formula, system, method, ECN of Gd, average length of bonds to Gd [Å], ECN of Zr, average length of bonds to Zr [Å], ECN of O, average length of bonds to O [Å]
polar orthorhombic (Pca21) ZrO2 with Gd on 6.25% of the cation sites and compensating vacancies on 1.56% of the O sites, "stress-free, one quasi-random Zr30Gd2O63 cell", r2SCAN+rVV10, 6.9, 2.323, 6.6, 2.143, 3.4, 2.148
polar o-ZrO2 with 6.25% of the cations replaced by Gd and 1.56% of the O sites left vacant as compensation, "clamped to the polar phase's (111) plane at +1% biaxial strain, in its own lowest orientation, one quasi-random Zr30Gd2O63 cell", r2SCAN+rVV10, 6.9, 2.331, 6.6, 2.149, 3.3, 2.155